r2SCAN+rVV10 predicts that a CuInP2S6-type monolayer of CuBiP2Se6 in its polar form (the polar form is taken with its dipole pointing up, doped by two symmetric gates, carriers at 300 K, atoms held fixed) (remark: not checked against measurements; rough if the carriers fill a light pocket) has a Fermi energy minus valence-band-edge energy at a sheet hole density of 10×10¹³ cm⁻² of -29 meV, a Fermi energy minus valence-band-edge energy at a sheet hole density of 3×10¹³ cm⁻² of 20 meV, a Fermi energy minus valence-band-edge energy at a sheet hole density of 1×10¹³ cm⁻² of 53 meV, a Fermi level relative to the conduction band minimum at an electron density of 1×10¹³ cm⁻² of 113 meV and a Fermi level relative to the conduction band minimum at an electron density of 3×10¹³ cm⁻² of 230 meV.